Computed values

hydroxyl-terminated α-Al$_2$O$_3$(0001) (15.3 μ-OH/nm²), band of the bend of OH bonded to two Al and Ti (the 2nd highest in wavenumber of 4 such; one mode per cell) at the reacting site after the step O-SiMe3* + TiCl4 → O-TiCl3* + SiMe3Cl (earlier: SiMe3(NMe2) binds at O-H and loses NMe2 as HNMe2), 1.4 nm² cell | DFT-PBEsol (remark: such values missed their lab check in r2SCAN+rVV10; the product may have lower forms) | harmonic wavenumber: 1077 cm-1
the gas-phase protolysis Cu(dmap)2 + HN(CH3)2 → Cu(N(CH3)2)(dmap) + Hdmap, Hdmap: 1-dimethylamino-2-propanol, dmap: 1-dimethylamino-2-propoxide | PBE0-D3(BJ)//ωB97X-D3(BJ) (remark: the same calculation in ωB97M-V missed its lab check on activation energies; the saddle lies below the separated products) | activation enthalpy at 298 K (from separated reactants, doublet path): 34.0 kJ/mol